Simulation summary

| Compound | Space group | Case | Method | Work function [eV] |
|---|---|---|---|---|
| RaSrNi2Si2 | Pcca | (010) surface, no spin | r2SCAN | 1.69 |